compound, space group, case, theory, remark, result
Mo3ReS4Se4, P3m1, "Te substituting for Se (site 3 of 4), 1 in 12", r2SCAN, -, density of states within about 0.4 eV of the Fermi energy 0.349 states/eV per atom
alpha-Ti3C2Si, -, "Hf substitutional on Ti (HfTi) (3-fold site), 1 in 24", r²SCAN+SOC, -, density of states within about 0.4 eV of the Fermi energy 0.299 states/eV per atom
TiMo2Ga2, P4/mbm, "(100) surface, 16.7 Å film", MVS, -, density of states within about 0.2 eV of the Fermi energy 0.586 states/eV per atom
cubic Si1 Ti3, Pm-3n, "Hf substitutional on Ti (HfTi), 1 in 24", r2SCAN, -, a 5.003 Å; mean dopant-site bond length (CN = 14) 2.943 Å; volume change per atom 1.063 %
orthorhombic Cu1 O3 Pb2, Immm, -, revTPSS, -, density of states within about 0.4 eV of the Fermi energy 0.171 states/eV per atom
cubic C1 Sb2 Ti6, Fm-3m, "(111) slab, 14.3 Å film", LDA, -, density of states within about 0.2 eV of the Fermi energy 1.119 states/eV per atom
tetragonal Mn4 Rh1 Ta5, P4/mmm, "(110) slab, 8.5 Å film", HSE12s, -, calculated VBM–CBM gap 0.00 eV
Au9CuIn2, P4/mmm, "Ga substituting for Au (site 4 of 4), 1 in 18", PBEsol, -, substitutional energy -0.20 eV
rhombohedral Cu1 Ga4 Ir2 Sr1, R-3m, "(11-20) slab, 10.6 Å film", BEEF-vdW, -, density of states within about 0.2 eV of the Fermi energy 0.479 states/eV per atom
MoMn2B4, Immm, -, BEEF-vdW, doubtful: it includes the strain energy of another functional's geometry, formation energy from the elements -0.47 eV atom⁻¹
tetragonal Al1 Cr1 Mn1, I4mm, "(100) slab, 5.7 Å film", PBEsol, doubtful: the cell's symmetry or starting geometry may have kept it from a lower structure, average nearest-neighbour interatomic distance 2.247 Å; film thickness t from the outermost nuclear positions 4.963 Å; shortest interatomic distance 2.115 Å
cubic O12 Sr3 Ta4, Im-3, "neutral N at an interstitial site (N(i)), 38-atom cell, from the pure elements", r2SCAN, doubtful, defect formation energy 1.54 eV
monoclinic Hf1 O6 V2, C2/m, -, PBEsol, -, highest spin moment of any atom 0.760 μ_B
cubic H6 Ru1 Yb2, Fm-3m, "neutral He at an interstitial site (He(i)), 36-atom cell, from the pure elements", LAK, doubtful: it includes the strain energy of another functional's geometry, defect formation energy 1.11 eV
tetragonal Cu3 O6 Sn2 Zn1, P4mm, -, vdW-DF2, -, density of states within about 0.4 eV of the Fermi energy 0.428 states/eV per atom
CdI2-type HfTe2, -, "Mg substitutional on Hf (MgHf), 25% Mg", r²SCAN+rVV10, -, density of states within about 0.4 eV of the Fermi energy 0.453 states/eV per atom